Calculated properties

Substitutional Ge paired with substitutional Te in c-elemental silicon (charge 0, atom: Si with 3 Si at 2.34 Å and 1 Te at 2.63 Å, 2.6 Å from the defect) was studied in HSE06 ΔSCF on r²SCAN geometries (remark: such values missed their lab check; one k-point can split like atoms by about 0.3 eV; the frozen core may make Si's shifts 10 to 20% too large; less sure, as charge may have moved towards the hole), where its ΔBE(Si 2p) vs. defect-free bulk equals 0.26 eV.

Within r²SCAN ΔSCF on HSE06 geometries, a Si atom (bonded to 3 Si at 2.31 to 2.33 Å and 1 Ge at 2.37 Å; 4.0 Å from the defect's centre; 6.0 Å into the Si0.75Ge0.25 from the Si0.75Ge0.25/SiO2 interface at the channel's upper face) at C on Si's site with added H (charge 0; spin moment 1 μB; 3.1 Å into the Si0.75Ge0.25 from the Si0.75Ge0.25/SiO2 interface at the channel's upper face) in a stack of HfO2/SiO2/strained-Si0.75Ge0.25(001) stack (Si in-plane lattice parameter) (remark: atoms' shifts narrowly missed their lab check; one small model of the interface; the alloy is an ordered stand-in; the mean of any spin-split line; the frozen core made Si's shifts 12% too large in test molecules) is found to have a ΔBE (Si 2p, same atom, with defect minus without) of -0.08 eV.

Within PBEsol ΔSCF on HSE06 geometries, a Si atom (bonded to 4 Si at 2.37 to 2.61 Å; 2.1 Å from the defect's centre; 6.6 Å into the Si0.75Ge0.25 from the interface) at a Ge vacancy (charge -2; 7.7 Å into the Si0.75Ge0.25 from the interface) in a stack of SiO2/Si0.75Ge0.25(001) stack with the Si0.75Ge0.25 coherently strained to silicon (remark: atoms' shifts narrowly missed their lab check; one small model of the interface; the alloy is an ordered stand-in; the frozen core made Si's shifts 12% too large in test molecules) is found to have a Si 2p binding energy shift referenced to the average in the interior of defect-free Si0.75Ge0.25 of -0.81 eV, an initial-state component of the Si 2p binding-energy shift, referenced to the average peak position inside the pristine Si0.75Ge0.25 of -0.68 eV and a screening contribution to the Si 2p core-level shift, referenced to the average inside the Si0.75Ge0.25 without the defect of -0.13 eV.

A Si atom (bonded to 3 O at 1.66 to 1.70 Å and 1 Zr at 2.88 Å; 1.4 Å from the defect's centre; 0.9 Å into the amorphous SiO2 from the interface) at an O vacancy (charge 0; 0.3 Å into the amorphous ZrO2 from the interface) in a stack of amorphous ZrO2 on amorphous SiO2 was studied in PBEsol ΔSCF on HSE06 geometries (remark: atoms' shifts narrowly missed their lab check; one small model of the interface; the frozen core made Si's shifts 12% too large in test molecules), where its core-level shift (CLS) of Si 2p from its mean binding energy inside the pristine (defect-free) amorphous SiO2 equals -1.71 eV, its ΔE_init(Si 2p) relative to the mean binding energy inside defect-free a-SiO2 equals -0.91 eV and its final-state contribution to the Si 2p core-level shift relative to the mean line inside defect-free amorphous SiO2 equals -0.80 eV.

Si at the Ga position paired with Zn at the Ga position in ZB gallium(III) arsenide (charge 0, atom: Si with 4 As at 2.37 to 2.40 Å, part of the defect) was studied in r²SCAN ΔSCF (remark: such values missed their lab check; one k-point can split like atoms by about 0.3 eV; the frozen core may make Si's shifts 10 to 20% too large), where its Si 2p XPS chemical shift vs. Si on the Ga site (q = +1) equals -0.28 eV, its initial-state Si 2p binding-energy shift with respect to the Si_Ga defect with charge +1 equals -0.28 eV and its final-state relaxation contribution to the Si 2p BE shift (reference: Si on the Ga sublattice at charge +1) equals 0.00 eV.

Within r²SCAN ΔSCF, a Si atom (bonded to 3 O at 1.63 to 1.66 Å and 1 Si at 2.51 Å; 1.4 Å from the defect's centre; 4.8 Å into the amorphous SiO2 from the electrode's outer plane) at an O vacancy (3.8 Å into the amorphous SiO2 from the electrode's outer plane) in a stack of a-SiO2 between two Ru(0001) contacts (1.1 extra O/nm²) (remark: atoms' shifts narrowly missed their lab check; one small model of the interface; the shift's zero is unsure by a few tenths of an eV; the frozen core made Si's shifts 12% too large in test molecules) is found to have a Si 2p binding energy shift with respect to the average in defect-free amorphous SiO2 at 3–5.5 Å from the metal of -1.11 eV.

A Si atom (bonded to 3 Si at 2.35 to 2.42 Å; 2.1 Å from the defect's centre; 2.0 Å into the Si from the interface) at a Si vacancy (charge -2; 3.4 Å into the Si from the interface) in a stack of pseudomorphic Si0.5Ge0.5 layer on the Si(001) substrate was studied in HSE06 ΔSCF (remark: atoms' shifts narrowly missed their lab check; one small model of the interface; the frozen core made Si's shifts 12% too large in test molecules; includes this model's interface dipole), where its Si 2p binding energy shift referenced to the average in the interior of defect-free Si0.5Ge0.5 equals -0.92 eV.

Within r²SCAN ΔSCF on HSE06 geometries, a Si atom (bonded to 4 Si at 2.38 to 2.48 Å; 1.4 Å from the defect's centre; 0.4 Å into the Si from the interface) at an O vacancy (charge 0; 1.0 Å into the amorphous SiO2 from the interface) in a stack of SiO2 film on the Si(111) substrate (remark: atoms' shifts narrowly missed their lab check; one small model of the interface; the frozen core made Si's shifts 12% too large in test molecules) is found to have a Si 2p binding energy shift with respect to the average in the interior of defect-free silicon of 0.31 eV.